compound & method & remark & electron barrier [eV] & hole barrier [eV] \\
\hline
Dy on CdTe(001) & r²SCAN with HSE06 band edges & this method failed a lab check: a barrier's change between two contacts on one III–V crystal; this method failed a lab check: a barrier's change between two nitrides or other such compounds on Si or Ge; 4f levels left out & -0.15 & 1.39 \\
Ir(111)/1L-α-In$_2$Se$_3$ (octahedral In down) & r²SCAN+rVV10 with HSE06 band edges & the sheet didn't stay whole; this method failed a lab check: a barrier's change between two contacts, against spectra & -0.279 & 1.817 \\